Computed values

formula  symmetry  case  theory  remark  result
HfZrSnSe6  R3  sheet, 2 layers  PBEsol  -  E_vac − E_VBM 5.82 eV
CrS2  No. 160  chlorine-for-sulfur substitution (site 1 of 2), 1 in 32  r2SCAN+D3(BJ)  doubtful  substitutional energy -1.25 eV
KBiSeTe (11-20)  No. 160  8.7 Å film  GAM  -  E_surf 0.17 J m-2
Rh3Al  No. 127  -  r2SCAN  -  a-axis lattice constant 5.182 Å; unit-cell edge length c 4.073 Å
La3Co (001)  No. 62  16.2 Å film  r2SCAN  -  work function 2.52 eV
Ta2NbW3C6  No. 8  neutral tungsten vacancy (site 3 of 3), 24-atom cell, from the pure elements  PET-OMAD-S (machine-learned potential)  -  formation energy E_f 5.91 eV
InGa2P3 (100)  No. 5  17.7 Å film  PBEsol  -  calculated band gap 1.08 eV
CaGeP2O8  No. 15  silicon-for-germanium substitution, 1 in 4  HSE06  -  calculated largest E_g near the Fermi energy 6.642 eV; calculated energy gap between occupied and unoccupied states 6.642 eV